{"formula": "Co2Cu3Al3", "sg": "Pmmm", "xc": "LDA", "magnetization M [μ_B/atom]": 0.05}